Computed values

r2SCAN (VASP, unrelaxed) run on As for Si in the film (site 8, with 9 Ti as neighbours) at a contact of amorphous Ti0.62(Si,Ge)0.38 on Si0.5Ge0.5, sample 2 finished: E_seg (bulk → site) = -1.56 eV, Φ_Bn shift = -0.01 eV
r2SCAN (our DFT code, unrelaxed, k points: 4) run on a-Ti0.50Si0.50/Si contact sample #3 with Si-site B in the film (site #2, neighbors 4 × Ti, 4 × Si) finished: E_seg (bulk → site) = -0.92 eV, Φ_Bn shift = 0.02 eV
HSE06 + spin-orbit coupling run on substitutional P dopant on the Si site with 3 Ti and 3 Si neighbours (site 1) in an amorphous Ti0.50(Si,Ge)0.50 contact layer on Si0.5Ge0.5 (sample 14) finished: E_seg (bulk → site) = -1.07 eV, Φ_Bn shift = -0.091 eV
HSE06 + spin-orbit coupling run on Al_Si at the a-Ti0.33Si0.67/Si contact (plane 2, site 1, 4 Si neighbours, sample 2) finished: E_seg (bulk → site) = -0.45 eV, Φ_Bn shift = 0.152 eV